formula	space group	system	functional	first-shell Ge bond distance (max.) [angstrom]	strain along the (100) plane normal [%]
CuGeSiP3	Cm	-2.25% biaxial strain in the (100) plane	DFT-r2SCAN	2.405	1.405